Calculated properties

- tetragonal Ca4Bi2Sb (I-42d, No. 122), neutral vacancy on the bismuth sublattice (V_Bi), 28-atom cell: HSE06 density of electronic states g(E) within roughly 0.4 eV on either side of the Fermi level 0.312 states/eV per atom
- TaCoTe5 (Cmcm), sheet, 2 layers: HSE06 work function Φ 5.16 eV
- orthorhombic FeCo4Pd5 (Pmmm, No. 47): PBEsol+DMFT theoretical VBM–CBM gap 0.00 eV
- tetragonal lead metastannate (P4mm, No. 99): PBEsol (remark: doubtful) average electronic part of the relative permittivity 5.923, n∞ (orientational average) 2.434
- tetragonal ScMo2Al4 (I4/mmm, No. 139): PBEsol density of electronic states g(E) within roughly 0.4 eV on either side of the Fermi level 0.495 states/eV per atom, Voigt–Reuss–Hill shear modulus 90.98 GPa, Hill-averaged Young's modulus 225.4 GPa, single-crystal elastic constant C11 247.4 GPa, single-crystal elastic constant C12 107.9 GPa, single-crystal elastic constant C13 68.04 GPa
- monoclinic Sr6IrRhC6P4N2 (Pm, No. 6): r²SCAN mean atomic volume 21.7 Å³ per atom
- (110) tetragonal CaRhN surface (P4/mmm, No. 123), 7.5 Å film: BLYP (remark: doubtful: it includes the strain energy of another functional's geometry) E_surf 0.60 J m-2
- hexagonal La10Sn3Sb3 (P-62m, No. 189), neutral vacancy on the lanthanum sublattice (V_La) (next to 10 La, 3 Sb and 2 Sn), 32-atom cell: r²SCAN density of electronic states g(E) within roughly 0.4 eV on either side of the Fermi level 0.957 states/eV per atom